DFT results

Q: What does PET-MAD-S 1.6 (machine-learned potential) give for Y3Au2Ga (P4/mmm)?
A: The shear modulus (Hill average) is 29.20 GPa, the Young's modulus (Hill average) is 77.33 GPa, the elastic constant C11 is 103.2 GPa, the elastic constant C12 is 55.90 GPa, the elastic constant C13 is 56.29 GPa and the elastic constant C33 is 117.3 GPa.

Task: estimate the PET-MAD-S 1.6 (machine-learned potential) result for HgSnZn2Te4 (C2/m).
Answer: shear modulus (Hill average) 21.73 GPa, Young's modulus (Hill average) 56.54 GPa, Poisson's ratio (Hill average) 0.301, longitudinal speed of sound in a polycrystal 3.196 km/s, transverse speed of sound in a polycrystal 1.706 km/s and elastic Debye temperature 189.8 K

Q: What does GFN1-xTB (tight binding) give for Al4P2AsSb (Pmm2)?
A: The shear modulus (Hill average) is 28.50 GPa, the Young's modulus (Hill average) is 75.30 GPa, the Poisson's ratio (Hill average) is 0.321, the Vickers hardness (empirical estimate) is 4.304 GPa, the longitudinal speed of sound in a polycrystal is 5.615 km/s and the transverse speed of sound in a polycrystal is 2.884 km/s.

Task: estimate the MACE-MPA-0 (machine-learned potential) result for SiGe9 (I-4m2).
Answer: shear modulus (Hill average) 43.28 GPa, Young's modulus (Hill average) 108.9 GPa, elastic constant C11 140.8 GPa, elastic constant C12 29.57 GPa, elastic constant C13 54.87 GPa and elastic constant C33 116.0 GPa

Q: What does GGA-PBEsol give for RbGaGeBr6 (P312, no. 149)?
A: The shear modulus (Hill average) is 4.67 GPa, the Young's modulus (Hill average) is 12.57 GPa, the elastic constant C11 is 25.77 GPa, the elastic constant C12 is 15.68 GPa and the elastic constant C13 is 9.77 GPa.

Task: estimate the rVV10 result for TiTeSe2S2 (P-1).
Answer: shear modulus (Hill average) 22.21 GPa, Young's modulus (Hill average) 55.18 GPa and Poisson's ratio (Hill average) 0.242

Task: estimate the GGA-PBEsol result for Sr2AgAs (Fm-3m).
Answer: shear modulus (Hill average) 27.73 GPa, Young's modulus (Hill average) 68.33 GPa, elastic constant C11 89.79 GPa, elastic constant C12 18.84 GPa, elastic constant C44 23.51 GPa and Poisson's ratio (Hill average) 0.232

Task: estimate the GGA-PBEsol result for Bi2InTe4Cl (C2/m, no. 12).
Answer: shear modulus (Hill average) 11.77 GPa, Young's modulus (Hill average) 30.25 GPa, highest zone-centre vibration of the computed cell 173.1 cm⁻¹, Poisson's ratio (Hill average) 0.284, longitudinal speed of sound in a polycrystal 2.360 km/s and transverse speed of sound in a polycrystal 1.295 km/s